Calculated properties

With DFT-PBE, we obtain for Ni$_{2}$MnGa (I4/mmm) a volume of 12.2 Å³/atom.

Calculations on In substituting for Ge in GeCS4 (I-4) (1 in 5) with DFT-r2SCAN yield a substitution energy of 0.43 eV.